DFT results

compound & symmetry & system & functional & remark & result \\
\hline
Ga$_{2}$MnRh$_{3}$ & P$\bar{3}$m1 & (11$\bar{2}$0) face, 4.2 Å thin film & HSEsol & - & theoretical band gap 0.00 eV \\
SiO2 & P212121 & Sn substituting for Si (site 1 of 2), 12.5% Sn & r2SCAN & - & mean distance from the doped site to its 4 nearest neighbours 1.932 Å; change in volume per atom 4.963 % \\
HgMnTe$_{2}$ & R$\bar{3}$m & (11$\bar{2}$0) face, 5.7 Å thin film & HSEsol & - & theoretical band gap 0.00 eV \\
Hf$_{3}$Te$_{2}$ & I4/mmm & Sn substitutional on Hf (Sn$_\text{Hf}$) (10-fold site), 1 out of 15 & r2SCAN+D3(BJ) & - & density of states within about 0.4 eV of the Fermi level 0.472 states/eV per atom \\
Al$_{4}$HfTi & F$\bar{4}$3m & Ga substitutional on Al (Ga$_\text{Al}$), 1 out of 32 & PET-OMAD-S (machine-learned potential) & - & substitution energy -0.06 eV \\
Sr2Pt2In & C2/c & (100) surface, 19.9 Å film & HSE06 & - & density of states within about 0.2 eV of the Fermi level 0.380 states/eV per atom \\
Ni$_{3}$Ta$_{2}$ & P4/nmm & (110) face, 8.9 Å thin film & r2SCAN & - & work function 4.76 eV \\
AsGaInSb & Pmn2$_{1}$ & Al substitutional on Ga (Al$_\text{Ga}$), 1 out of 8 & HSE06 & - & theoretical gap between filled and empty levels 0.158 eV \\
Co$_{4}$MoTi$_{5}$ & P4/mmm & - & LDA & - & density of states within about 0.4 eV of the Fermi level 1.096 states/eV per atom \\
MnTe$_{6}$Ti$_{2}$ & P$\bar{3}$m1 & neutral vacancy on the Te sublattice (V$_\text{Te}$) (site 1 of 3), relative to the pure elements, supercell of 36 atoms & LDA & doubtful: it includes the strain energy of another functional's geometry & formation energy 1.45 eV \\
ordered LiBr0.5I0.5(110) & I-42d, No. 122 & 8.6 Å film & r2SCAN+D4 & - & electron affinity 1.74 eV \\
LiYCu2P2 & P-3m1 & (10-10) surface, 6.8 Å film & BEEF-vdW & doubtful: it includes the strain energy of another functional's geometry & surface energy 1.43 J/m2 \\